Simulation summary

| formula | functional | remark | cv (harmonic, 100 K) [J/(g K)] | cv (harmonic, 150 K) [J/(g K)] | cv (harmonic, 200 K) [J/(g K)] | cv (harmonic, 250 K) [J/(g K)] | cv (harmonic, 300 K) [J/(g K)] | cv (harmonic, 400 K) [J/(g K)] |
|---|---|---|---|---|---|---|---|---|
| amorphous 60.6HfO2·14.3Al2O3·25.1ZrO2 | r2SCAN+rVV10 | a learned potential made the glass | 0.133 | 0.207 | 0.267 | 0.313 | 0.347 | 0.392 |
| W63Mo37 amorphous alloy | r2SCAN | a learned potential made the glass; some cells are partly ordered | 0.114 | 0.138 | 0.149 | 0.154 | 0.157 | 0.160 |